DFT results

PBEsol gives the (11-20) surface of Pd2NiGe4 (R-3m) (7.7 Å film) a DOS within ~0.2 eV of EF of 0.438 states/eV per atom.
r²SCAN+SOC predicts that a P_C center in TaMo3C2N2 (P-6m2) (1 in 8) has a DOS within ~0.4 eV of EF of 0.243 states/eV per atom.
PBEsol predicts that the (10-10) surface of TaFeGe (P-62m) (5.4 Å film) has a magnetic moment of 0.4 Bohr magnetons per atom.
HISS gives β-CdC2O4 a calculated largest eigenvalue gap in the neighborhood of the Fermi level of 6.174 eV and a calculated occupied-unoccupied gap of 6.174 eV.
r2SCAN gives a Ca_Ba center (site 2 of 2) in Ba3ZrFe2O9 (P-3m1) (1 in 9) a mean dopant–neighbour distance over the 12 closest atoms of 2.808 angstrom.
SG4 gives a V_Au^{0} center in ScPtAu (I4mm) (27-atom cell) a DOS within ~0.4 eV of EF of 0.502 states/eV per atom.
r2SCAN gives Ag2HgGeSe2Te2 (Fmm2) an atomic volume of 29 A^3/atom.
Experiment gives undoped TiO2 (phase not stated) a band gap of 3.0 eV (298 K). PBEsol predicts that Cl substituting for O in TiO2 (P3121) (1 in 18) has a calculated largest eigenvalue gap in the neighborhood of the Fermi level of 3.414 eV and a calculated occupied-unoccupied gap of 0.000 eV.
PBEsol gives a Co_Cu center in MgPtCuIn (F-43m) (1 in 8) a ΔE_sub of 0.5 eV.
r²SCAN+D4 gives La6SbBi5 (C2/m) (remark: doubtful: it includes the strain energy of another functional's geometry) a heat of formation of -1.3 eV/atom.
SOGGA predicts that the (001) surface of Ag8Zn2Ga (C2/m) (12.2 Å film) has a DOS within ~0.2 eV of EF of 0.361 states/eV per atom.
r2SCAN gives Cs2LiAgBrCl3 (Pmm2) an atomic volume of 32 A^3/atom.
mBEEF predicts that a Si_Sn center (site 1 of 2) in Ni6AuIn3Sn2 (Pmm2) (1 in 4) has a DOS within ~0.4 eV of EF of 0.590 states/eV per atom.
EV93 predicts that a Vac_Sb^{0} center (site 1 of 2) in VSb2Se4 (C2/m) (28-atom cell) has a total magnetic moment per cell of 8.99 μB and a maximum spin magnetic moment on a single atom of 2.409 μB.
HSE06 predicts that a V_Au^{0} center in Sr2Au3Ga6 (P31m) (33-atom cell) has a DOS within ~0.4 eV of EF of 0.349 states/eV per atom.
HSE12s predicts that the (010) surface of HfPdSi (P21/m) (3.9 Å film) (remark: doubtful: it includes the strain energy of another functional's geometry) has a surface formation energy of 2.1 J m⁻².
optB88-vdW gives a Ga_Mo center in powellite (CaMoO4) (1 in 4) (remark: doubtful: it includes the strain energy of another functional's geometry) a ΔE_sub of 8.0 eV.
HSE06 gives GaAl4PAs4 (Cm) a heat of formation of -0.6 eV/atom.
r2SCAN gives the (001) surface of ReTe2 (Pa-3) (9.8 Å film) a workfunction of 4.7 eV.
MACE-MPA-0 (machine-learned potential) gives Si2CGe (C2/m) a heat of formation of 0.4 eV/atom.
HSE12s predicts that the (11-20) surface of NaLi4NBr2 (R-3m) (3.8 Å film) has an ionisation energy of 3.9 eV.
PBEsol predicts that the (110) surface of MgZr3Co2 (P4/mmm) (8.6 Å film) has a DOS within ~0.2 eV of EF of 1.065 states/eV per atom, a maximum spin magnetic moment on a single atom of 0.000 μB and a spin polarization near EF of 0.08 %.
PBEsol gives the (001) surface of Ti5MoMn6 (Immm) (12.5 Å film) a ⟨dNN⟩ of 2.501 angstrom, a slab thickness between the outermost nuclei of 10.49 angstrom and a minimum atomic pair distance r_min of 2.462 angstrom.
HSE06 gives a neutral Ti vacancy (site 3 of 3) in HfTi3C2Si2 (Pm) (32-atom cell, from the pure elements) (remark: doubtful: it includes the strain energy of another functional's geometry) a defect formation enthalpy ΔHf of 4.6 eV.
PBEsol predicts that Cu2ZrTe3 (C2/m) has a heat of formation of -0.5 eV/atom.
LDA predicts that a 2D sheet of CoSe (R-3m) (4 layers) has a DOS within ~0.2 eV of EF of 0.956 states/eV per atom.
r²SCAN+D3(BJ) gives an As_Se center (site 1 of 3) in Cs2GeSe3 (C2/m) (1 in 18) a total magnetic moment per cell of 1 μB and a maximum spin magnetic moment on a single atom of 0.418 μB.
r2SCAN predicts that MgCd2S3 (P3m1) has a lattice parameter a of 4.107 angstrom and a unit-cell parameter c of 10.06 angstrom.
HSE06 gives the (001) surface of AlNbO4 (P2/c) (9.7 Å film) an electron affinity χ of 3.5 eV.
rVV10 predicts that a Gd_Ta center (site 1 of 2) in 4Hb-TaS2 (1 in 12) has a lattice parameter a of 3.439 angstrom, a unit-cell parameter c of 23.77 angstrom, a mean dopant–neighbour distance over the 6 closest atoms of 2.660 angstrom and a relative change in volume per atom of 2.687 %.
HSE06 gives the (010) surface of MgAg5Ga6 (C2/m) (4.4 Å film) (remark: doubtful: it includes the strain energy of another functional's geometry) a surface formation energy of 0.8 J m⁻².
PBEsol predicts that an In_Ga center (next to 3 As and 1 Sb) in Ga5Al2As3Sb4 (Imm2) (1 in 10) has a calculated occupied-unoccupied gap of 0.000 eV.